compound	space group	theory	DOS near E$_{F}$ (about ±0.4 eV) [states/eV per atom]
trigonal CuGaN$_{2}$Se$_{6}$	P$\bar{3}$1c	OFR2	0.321
tetragonal Ta$_{8}$CoPd$_{3}$	P4/mmm	DFT-PBEsol	0.847